{"formula": "BeHg3Te4", "sg": "I-42m", "xc": "DFT-PBEsol", "G_H [GPa]": 18.18, "E_VRH [GPa]": 48.16, "c11 [GPa]": 61.16, "c12 [GPa]": 38.34, "c13 [GPa]": 38.36, "c33 [GPa]": 60.10}
{"formula": "Sc3Sb2S", "sg": "P-3m1", "xc": "PET-OMAD-S (machine-learned potential)", "volume [Å3/atom]": 21.8}
{"formula": "Ca2 Ge3 Ni1 Pt4", "sg": "P-4m2, tetragonal", "case": "neutral Ge antisite on the Pt site (site 3 of 3), 30-atom cell, chemical potentials of the pure elements", "xc": "DFT (LDA)", "remark": "doubtful: it includes the strain energy of another functional's geometry", "formation energy E_f [eV]": 0.74}
{"formula": "Ca3 N3 W1", "sg": "P63/m, hexagonal", "case": "substitutional P impurity at the N site, on 1 of 12 sublattice sites", "xc": "DFT-PBEsol", "DOS within ~0.4 eV of E_F [states/eV per atom]": 0.457}